crystal, space group, system, method, result
Zr2Mn12GaSn11, "P-6m2, #187", (0001) face, r2SCAN, surface energy 0.8 J/m²
V5Cr4Ru, P4/mmm, -, r2SCAN, bulk modulus 154 GPa